Calculated properties

According to r²SCAN+U and HSE06, MnMgF$_{5}$ (P$\bar{1}$) has an ε$_{s}$ of 6.
At the r²SCAN+rVV10 level, Ba$_{4}$OCl$_{6}$ (P6$_{3}$mc) shows a one-dimensional rms displacement of Ba atoms at 298 K of 0.121 Å, a one-dimensional rms displacement of O atoms at 298 K of 0.116 Å and a one-dimensional rms displacement of Cl atoms at 298 K of 0.143 Å.
At the r²SCAN+rVV10 level, Bi2Sn3Te6 (R-3m) (remark: without LO-TO splitting) shows an ω$_{max}$(Γ) of 140 cm^-1.
At the r²SCAN + SOC level, electrons in Sr2ZnP2 (Cmc21) shows a thermopower at 300 K for a doping level of 1e+18 cm⁻³ of -430 μV/K, a thermopower at 300 K for a doping level of 1e+19 cm⁻³ of -241 μV/K, a thermopower at 300 K for a doping level of 1e+20 cm⁻³ of -92 μV/K and a thermopower at 300 K for a doping level of 1e+21 cm⁻³ of -38 μV/K.
According to r²SCAN + SOC, hole transport in ZnY$_{2}$O$_{4}$ (C2/m) has a thermopower at 900 K for a doping level of 1e+18 cm⁻³ of 760 μV/K, a thermopower at 900 K for a doping level of 1e+19 cm⁻³ of 562 μV/K, a thermopower at 900 K for a doping level of 1e+20 cm⁻³ of 366 μV/K and a thermopower at 900 K for a doping level of 1e+21 cm⁻³ of 185 μV/K.
At the DFT (r2SCAN) level, hexagonal elpasolite Cs2NaAlF6 (R-3m) shows a one-dimensional rms displacement of Cs atoms at 0 K of 0.044 Å, a one-dimensional rms displacement of Na atoms at 0 K of 0.064 Å, a one-dimensional rms displacement of Al atoms at 0 K of 0.047 Å and a one-dimensional rms displacement of F atoms at 0 K of 0.066 Å.
According to r²SCAN and r²SCAN+rVV10, Ba$_{8}$Sb$_{4}$OF$_{2}$ (I4/mmm) (remark: has imaginary modes) has an electronic part of the relative permittivity (ε$_{el}$) of 7.46, a n of 2.73, a linear birefringence of 0.132, a sub-bandgap reflectance of 0.215, an electronic part of the polarisability (α$_{el}$) of 83.1 Å³ per formula unit and a largest ω$_{LO}$ among the polar modes of 291 cm^-1.
At the HSE06 + SOC level, hole transport in rocksalt AlN shows a thermopower at 600 K for a doping level of 1e+18 cm⁻³ of 725 μV/K, a thermopower at 600 K for a doping level of 1e+19 cm⁻³ of 527 μV/K, a thermopower at 600 K for a doping level of 1e+20 cm⁻³ of 331 μV/K and a thermopower at 600 K for a doping level of 1e+21 cm⁻³ of 148 μV/K.